With r²SCAN, with independent particles, we obtain for Ho2SbO2 [No. 139] a film's extinction coefficient k at 365 nm of 0.56 and a film's refractive index n at 365 nm of 2.82.
With r²SCAN, with independent particles, we obtain for Sr2Zn5Si3 [No. 99] a film's extinction coefficient k at 365 nm of 3.23 and a film's refractive index n at 365 nm of 2.74.
With r²SCAN, with independent particles, we obtain for beta-V2N [P-31m] a film's extinction coefficient k at 365 nm of 3.15 and a film's refractive index n at 365 nm of 2.39.
Calculations on NdVO3 [No. 11] with r²SCAN+U with the gap of HSE06, with independent particles yield a film's extinction coefficient k at 365 nm of 0.57 and a film's refractive index n at 365 nm of 1.99.
Calculations on BaLaMgRuO6 [No. 82] with r²SCAN with the gap of HSE06, with independent particles yield a film's extinction coefficient k at 365 nm of 0.34 and a film's refractive index n at 365 nm of 2.37.
With r²SCAN+rVV10 with the gap of HSE06, with independent particles, we obtain for BiRuO5 [No. 1] a film's extinction coefficient k at 365 nm of 1.08 and a film's refractive index n at 365 nm of 2.21.
With r²SCAN+rVV10, with independent particles, we obtain for Ag7Te3S [No. 8] a film's extinction coefficient k at 365 nm of 1.65 and a film's refractive index n at 365 nm of 3.04.
Calculations on Sc8ZrN6 [No. 148] with r²SCAN, with independent particles yield a film's extinction coefficient k at 365 nm of 0.89 and a film's refractive index n at 365 nm of 1.77.
Calculations on Ba3Cr2O8 [No. 166] with r²SCAN with the gap of HSE06, with independent particles yield a film's extinction coefficient k at 365 nm of 0.02 and a film's refractive index n at 365 nm of 2.01.
With r²SCAN+rVV10, with independent particles, we obtain for CaGaN [No. 129] a film's extinction coefficient k at 365 nm of 1.24 and a film's refractive index n at 365 nm of 2.35.
Calculations on GdVO4 [I41/amd] with r²SCAN+U with the gap of HSE06, with independent particles yield a film's extinction coefficient k at 365 nm of 0.00 and a film's refractive index n at 365 nm of 2.21.
Calculations on GdPt2Si2 [No. 129] with r²SCAN+rVV10, with independent particles yield a film's extinction coefficient k at 365 nm of 1.84 and a film's refractive index n at 365 nm of 2.55.
With r²SCAN+U with the gap of HSE06, with independent particles, we obtain for Cu2Ta2O7 [No. 15] a film's extinction coefficient k at 365 nm of 0.00 and a film's refractive index n at 365 nm of 2.19.
With r²SCAN, with independent particles, we obtain for ordered Ta0.75Nb0.25C [No. 65] a film's extinction coefficient k at 365 nm of 1.34 and a film's refractive index n at 365 nm of 2.71.
With r²SCAN, with independent particles, we obtain for Y4Ni2InSi4 [No. 12] a film's extinction coefficient k at 365 nm of 2.52 and a film's refractive index n at 365 nm of 2.68.
With r²SCAN, with independent particles, we obtain for Y5SnSe4 [No. 87] a film's extinction coefficient k at 365 nm of 1.43 and a film's refractive index n at 365 nm of 2.08.